Simulation summary

PBEsol gives the band of the antisymmetric C-H stretch of CH3 bonded to Si (2 modes per cell) at the reacting site after the step SiH3CH3(g) → SiH2CH3* + H* (at an adatom and the nearest rest atom (bare Si and bare Si)) on clean Si(111)-2×2 with adatoms (1.5 nm² supercell) (remark: not checked against measurements; the product may have lower forms; rough, from few k-points) a total in-plane IR intensity per cell (both components added) of 1.6 km/mol.
rev-vdW-DF2 gives the band of the N-H stretch of weakly hydrogen-bonded NH bonded to Hf and Si (one mode per cell) at the reacting site after the step N-H* + Hf(NMe2)4 → N-Hf(NMe2)3* + HNMe2 on (0001)-oriented β-Si₃N₄ with 6.0 NH₂ and 6.0 NH surface species per nm² (1.5 nm² supercell) (remark: not checked against measurements; the product may have lower forms) an IR intensity per cell with the field normal to the surface of 5.0 km/mol.
r2SCAN+rVV10 predicts that the band of the rock of CH3 bonded to N (mixed with the antisymmetric N-C stretch of CH3 bonded to N; the 4th highest in wavenumber of 4 such; one mode per cell) at the reacting site before the step O-H* + O-SiMe2(NMe2)* → (O)2SiMe2* + HNMe2 (earlier: SiMe2(NMe2)2 binds at O-H and loses NMe2 as HNMe2) on amorphous SiO2 with 4.1 OH per nm² (1.5 nm² cell) (remark: not checked against measurements; one small patch, and a learned potential made the glass) has an IR intensity per cell with the field normal to the surface of 2.2 km/mol.
PBEsol predicts that the band of the skeletal bend at Hf bonded to seven O (mixed with the symmetric Hf-O stretch of OH bonded to two Hf; skeletal bend at Hf bonded to two Cl and four O; 2 modes per cell) at the reacting site after the step O-HfCl3* + H2O → O-HfCl2(OH)* + HCl (earlier: HfCl4 binds at O-H and loses Cl as HCl) on OH-covered monoclinic HfO₂(1̄11) (2.3 terminal OH nm⁻², 2.3 bridging OH nm⁻²) (1.3 nm² supercell) (remark: not checked against measurements; the product may have lower forms; less sure, as it couples to atoms that were held) has an IR intensity per cell with the field normal to the surface of 12 km/mol.
PBEsol predicts that the band of the O-H stretch of hydrogen-bonded OH bonded to two Al (one mode per cell) at the reacting site before the step O-H* + SiMe3Cl → O-SiMe3* + HCl on hydroxylated (0001) surface of α-Al₂O₃ at a bridging OH coverage of 15.3 nm⁻² (1.4 nm² supercell) (remark: not checked against measurements; rough, from few k-points) has a total in-plane IR intensity per cell (both components added) of 700 km/mol.
r2SCAN+rVV10 gives the band of the rock of CH3 bonded to N (the 2nd highest in wavenumber of 3 such; 3 modes per cell) at the reacting site after the step Ge-H* + Hf(NMe2)4 → Ge-Hf(NMe2)3* + HNMe2 on Ge(100)-(2×1), with one H on each dimer atom (1.3 nm² cell) (remark: not checked against measurements; this method's intensities are noisy on Si and Ge, and weak ones by twofold or more; the product may have lower forms) an IR intensity per cell with the field normal to the surface of 3.6 km/mol.
r2SCAN+rVV10 gives the band of the rock of CH3 bonded to three Ru (the lower in wavenumber of 2 such; one mode per cell) at the reacting site before the step Me* + H* → CH4 (earlier: CH4 dissociates at a bond to H) on Ru(0001) with no preadsorbed species (1.0 nm² supercell) (remark: not checked against measurements) an IR intensity per cell with the field normal to the surface of 0.1 km/mol.
PBEsol gives the band of the in-plane vibration of H bonded to three Co (the 3rd highest in wavenumber of 4 such; one mode per cell) on Co(0001), with a full layer of H in fcc hollows (0.8 nm² cell) (remark: not checked against measurements) an IR intensity per cell with the field normal to the surface of 0.0 km/mol.